| crystal | space group | method | Debye temperature (elastic) [K] |
|---|---|---|---|
| In3BSbAs3 | R3m | GGA-PBEsol | 260.2 |
| ZrIn2Al | I-4m2 | GGA-PBEsol | 359.1 |
| Sc4As3N | Pm-3m | GGA-PBEsol | 471.5 |
| intermetallic CoGa | R-3m | r2SCAN meta-GGA | 453.5 |
| ordered Ga2SnTe0.5S0.5 | I-4 | DFT-LDA | 253.6 |
| lead mercury sulfide (PbHg3S4) | I-42m | GGA-PBEsol | 102.4 |
| intermetallic Ti2AlSn | I-4m2 | GGA-PBEsol | 444.6 |
| CaNi2Si | R-3m | GGA-PBEsol | 387.9 |